Simulation summary

Q: What does r2SCAN+rVV10 give for Li3Ag2Cu in Amm2 (-3% (001) biaxial strain)?
A: The density of electronic states g(E) within roughly 0.2 eV on either side of the Fermi level is 0.305 states/eV per atom and the ⟨σ∥⟩ (tension positive) is -2.790 GPa.

Q: What does DFT (PBEsol) give for Ni2Al3 in P-3m1 (fixed Rh2Al3 cell)?
A: The density of electronic states g(E) within roughly 0.2 eV on either side of the Fermi level is 0.284 states/eV per atom, the G_VRH is 68.21 GPa, the VRH Young's modulus is 160.0 GPa, the C11 is 169.0 GPa, the C12 is 41.90 GPa and the C13 is 32.40 GPa.
As measured, unstrained Ni2Al3 (P-3m1) has a Young's modulus of 224 GPa.

Q: What does DFT (PBEsol) give for B4N2PSb in Cm?
A: The density of electronic states g(E) within roughly 0.2 eV on either side of the Fermi level is 0.142 states/eV per atom.

Task: estimate the DFT (r2SCAN) result for TiCo2Al2 in R3m (-2% uniaxial deformation along [0001]).
Answer: density of electronic states g(E) within roughly 0.2 eV on either side of the Fermi level 0.840 states/eV per atom, spin polarization around the Fermi energy -35.43 % and maximum spin magnetic moment on a single atom 1.026 μB

Task: estimate the vdW-DF3-opt1 result for Hf4ZrAg5 in P4/mmm (remark: doubtful).
Answer: density of electronic states g(E) within roughly 0.2 eV on either side of the Fermi level 0.958 states/eV per atom

Q: What does DFT (PBEsol) give for MoWIr4Si2 in P4/mmm?
A: The density of electronic states g(E) within roughly 0.2 eV on either side of the Fermi level is 0.451 states/eV per atom.

Q: What does WC give for CrMnRh4Al2 in P4/mmm?
A: The density of electronic states g(E) within roughly 0.2 eV on either side of the Fermi level is 0.539 states/eV per atom, the spin polarization around the Fermi energy is 84.15 %, the maximum spin magnetic moment on a single atom is 3.444 μB, the magnetocrystalline anisotropy energy (positive for an easy axis) is -0.021 meV per atom, the uniaxial magnetocrystalline anisotropy constant Ku (positive for easy axis) is -0.248 MJ/m³ and the orbital magnetic moment of the most magnetic element is 0.032 μB.

Q: What does PBEsol+U give for NpCr2Ge2 in I4/mmm?
A: The density of electronic states g(E) within roughly 0.2 eV on either side of the Fermi level is 1.701 states/eV per atom, the spin polarization around the Fermi energy is 77.86 % and the maximum spin magnetic moment on a single atom is 3.577 μB.

Task: estimate the DFT (r2SCAN) result for AuCu4 in I4/mmm.
Answer: density of electronic states g(E) within roughly 0.2 eV on either side of the Fermi level 0.286 states/eV per atom, G_VRH 37.48 GPa, VRH Young's modulus 104.2 GPa, C11 203.8 GPa, C12 128.8 GPa and C13 152.4 GPa

Task: estimate the DFT (PBEsol) result for dhcp Al.
Answer: density of electronic states g(E) within roughly 0.2 eV on either side of the Fermi level 0.401 states/eV per atom and Fermi velocity averaged over the Fermi surface 12.99 10⁵ m/s

Task: estimate the DFT (PBEsol) result for Cr2Rh3 in I4/mmm.
Answer: density of electronic states g(E) within roughly 0.2 eV on either side of the Fermi level 0.974 states/eV per atom

Q: What does DFT (PBEsol) give for Ir2Ni in P-3m1 (+1.5% (11-20) biaxial strain)?
A: The density of electronic states g(E) within roughly 0.2 eV on either side of the Fermi level is 1.369 states/eV per atom, the Fermi velocity averaged over the Fermi surface is 3.732 10⁵ m/s, the ΔE vs. the undeformed cell is 11.66 meV per atom and the ⟨σ∥⟩ (tension positive) is 9.361 GPa.

Q: What does DFT (LDA) give for Ge7C in P-43m?
A: The density of electronic states g(E) within roughly 0.2 eV on either side of the Fermi level is 0.097 states/eV per atom, the G_VRH is 60.61 GPa, the VRH Young's modulus is 148.2 GPa, the C11 is 150.2 GPa, the C12 is 58.17 GPa and the C44 is 72.87 GPa.

Q: What does PBEsol+D3(BJ) give for Au2InSb in P4/mmm?
A: The density of electronic states g(E) within roughly 0.2 eV on either side of the Fermi level is 0.360 states/eV per atom and the Fermi velocity averaged over the Fermi surface is 10.93 10⁵ m/s.

Q: What does r2SCAN+SOC give for Mg3Pd4Ga2 in P-3m1 (-2.4% (0001) biaxial strain)?
A: The density of electronic states g(E) within roughly 0.2 eV on either side of the Fermi level is 0.344 states/eV per atom and the ⟨σ∥⟩ (tension positive) is -6.457 GPa.

Q: What does AM05 give for ZrTi2PtSi4 in Pm (-0.8% (001) biaxial strain)?
A: The density of electronic states g(E) within roughly 0.2 eV on either side of the Fermi level is 0.501 states/eV per atom.